palladium (Pd) (space group Fm-3m), (001)-oriented surface, film 5.9 angstroms in thickness | PBEsol (remark: doubtful: it includes the strain energy of another functional's geometry) | surface energy: 2.0 J/m2 [measured: Pd (fcc, Fm-3m): mean surface energy = 2.1 J/m²]
AlInMgO4 (space group R3m), (11-20)-oriented surface, film 6.6 angstroms in thickness | PBE | surface energy: 1.1 J/m2
CdTe2Zn (space group P3m1), (11-20)-oriented surface, film 6.8 angstroms in thickness | PBE+D3(BJ) (remark: doubtful: it includes the strain energy of another functional's geometry) | surface energy: 0.4 J/m2
GeO4Si (space group P2/c), (001)-oriented surface, film 4.7 angstroms in thickness | r²SCAN | surface energy: 0.9 J/m2